{"formula": "Fe3AlC", "sg": "R-3m, #166", "xc": "r²SCAN", "density [g/cm^3]": 6.18, "energy relative to competing phases [meV/atom]": 114, "atomization energy per atom [eV per atom]": 5.07, "D(EF) [per eV per atom]": 0.64}
{"formula": "Ge2PoO6", "sg": "P-31m", "xc": "HSE", "net spin moment [Bohr magnetons per atom]": 0.00}
{"formula": "InBr", "sg": "Cmcm", "xc": "an optimally tuned hybrid (PBE-based)", "tuned short-range exact-exchange mixing parameter [%]": 39.6, "spread of the WF selected for tuning [Å²]": 2.73}
{"formula": "LiSbS2", "sg": "Fdd2", "xc": "r²SCAN", "mh* along the heaviest direction [m_e]": 0.43, "hole density-of-states effective mass [m_e]": 0.30, "energy separation to the next band at the valence band maximum [eV]": 0.64, "smallest energy separation to the next band among states near the valence band maximum [eV]": 0.30, "heaviest directional mass among electrons and holes [m_e]": 1.36}
{"formula": "Tb2W2C3", "sg": "C2/m, #12", "xc": "r²SCAN", "density [g/cm^3]": 11.51, "energy relative to competing phases [meV/atom]": -26, "D(EF) [per eV per atom]": 0.22}
{"formula": "indium monotelluride (InTe)", "sg": "R3m, #160", "experiment": "InTe (tetragonal, I4/mcm): electron mass = 0.09 m_e", "xc": "r²SCAN", "electron effective mass [m_e]": 0.14}
{"formula": "Na4LiAlS4", "sg": "I222, #23", "xc": "HSE", "computed band gap [eV]": 4.09}
{"formula": "CaMgNiH4", "sg": "P213", "xc": "r2SCAN+rVV10, without spin-orbit coupling, averaged at 300 K", "direction-averaged hole mass [m_e]": 1.83}
{"formula": "PtCuSi", "sg": "Pnma, #62", "xc": "r²SCAN", "E_f [eV per atom]": -0.39}
{"formula": "Sr2GaSbO6", "sg": "I4/m", "experiment": "density = 6.22 g/cm³ (tetragonal)", "xc": "r²SCAN", "density [g/cm^3]": 6.30, "atomization energy per atom [eV per atom]": 5.07}
{"formula": "Ga2TeSe2", "sg": "Cc", "xc": "r2SCAN+rVV10 with independent particles and r2SCAN+rVV10's gap, where absorption reaches 1 per μm", "remark": "by direct transitions alone, 0.18 eV above the indirect gap", "threshold energy hν for an absorption coefficient of 1 per micron [eV]": 1.73}
{"formula": "BeGa2Se4", "sg": "I-42m, #121", "xc": "r²SCAN", "volume [Å³/atom]": 22.5}
{"formula": "GaBr2O4(ClO2)", "sg": "P1, #1", "xc": "r²SCAN", "density [g/cm^3]": 3.29, "energy relative to competing phases [meV/atom]": 347, "atomization energy per atom [eV per atom]": 2.59}
{"formula": "ErSc3O6", "sg": "I2_12_12_1, #24", "xc": "HSE", "remark": "4f levels left out", "computed band gap [eV]": 5.80}
{"formula": "Ca4PdCd3", "sg": "P4/mmm, #123", "xc": "GGA-PBEsol", "300 K nanowire resistivity for a square cross section 8 nm on a side [uOhm cm]": 19.5}
{"formula": "potassium difluoroiodate (KIO2F2)", "sg": "Pca2_1, #29", "xc": "HSE", "computed minimum direct band gap [eV]": 5.73}
{"formula": "Ba2LaBiO6", "sg": "C2/m, #12", "xc": "HSE", "remark": "without LO-TO splitting", "ω_max(Γ) [cm-1]": 666}
{"formula": "LiTl2ScCl6", "sg": "R-3", "experiment": "LiTl2ScCl6 (phase not stated): density = 4.43 g/cm³ (single crystal, undoped)", "xc": "r²SCAN", "density [g/cm^3]": 4.44, "energy relative to competing phases [meV/atom]": -8, "atomization energy per atom [eV per atom]": 3.66}
{"formula": "MgHgPb", "sg": "P4mm, #99", "xc": "r²SCAN", "density [g/cm^3]": 9.82, "energy relative to competing phases [meV/atom]": 30, "atomization energy per atom [eV per atom]": 1.78, "D(EF) [per eV per atom]": 0.37}
{"formula": "K4TiO4", "sg": "P-43m, #215", "xc": "HSE", "computed minimum direct band gap [eV]": 5.20, "density [g/cm^3]": 2.66, "energy relative to competing phases [meV/atom]": 209}
{"formula": "NaHfS2", "sg": "R-3m, #166", "xc": "r2SCAN+rVV10", "net spin moment [Bohr magnetons per atom]": 0.00}
{"formula": "RhIrBeB2", "sg": "P4/nmm", "xc": "r²SCAN", "density [g/cm^3]": 11.00, "energy relative to competing phases [meV/atom]": 32, "atomization energy per atom [eV per atom]": 6.18, "D(EF) [per eV per atom]": 0.21}
{"formula": "Li5CuI3Br3", "sg": "P31m", "xc": "r2SCAN+D4", "smallest energy separation to the next band among states near the valence band maximum [eV]": 0.00, "mh* along the lightest direction [m_e]": 2.33, "energy separation to the next band at the valence band maximum [eV]": 0.00}
{"formula": "TiO2", "sg": "C2/m", "experiment": "TiO2 (phase not stated): static permittivity = 90 (ceramic, 293 K)", "xc": "GGA-PBEsol", "static εr": 158.8}
{"formula": "GaTeI", "sg": "Pmn2_1, #31", "xc": "r2SCAN+rVV10 with independent particles and HSE06's gap, where absorption reaches 1 per μm", "remark": "by direct transitions alone, 0.31 eV above the indirect gap", "threshold energy hν for an absorption coefficient of 1 per micron [eV]": 2.59}
{"formula": "Y5PdTe4", "sg": "R-3m, #166", "case": "compare: mixture", "xc": "LDA against the same mixture", "ΔE_LDA vs. competing-phase mixture [meV/atom]": 59}
{"formula": "LiBiS2", "sg": "C2/m, #12", "xc": "evGW0", "computed band gap [eV]": 1.45}
{"formula": "NaBaSi2O6", "sg": "Fm-3m, #225", "xc": "a learned potential, quasi-harmonic to first order, on a structure that the potential relaxed and DFT didn't", "axial thermal expansivity (1/c)(dc/dT) at 300 K from an ML potential [ppm/K]": 13.0}
{"formula": "LaHfP2", "sg": "R-3m", "xc": "r²SCAN", "volume [Å³/atom]": 22.1}
{"formula": "Re2P", "sg": "Pnma, #62", "xc": "r²SCAN", "hyperbolic window width ΔE [eV]": 0.00, "C* (CIE L*C*h)": 2, "CIE 1976 lightness (L*)": 78, "colour coordinate a*": 0.00, "color coordinate b*": 2, "lowest plasma energy ħω_p over all polarisations [eV]": 3.82}
{"formula": "BaSrHg4", "sg": "P6/mmm, #191", "xc": "r²SCAN", "volume [Å³/atom]": 30.6}
{"formula": "Cr4AlB4", "sg": "Immm, #71", "xc": "r²SCAN", "modulus of volume elasticity [GPa]": 273, "elastic shear modulus [GPa]": 219, "Young modulus [GPa]": 519}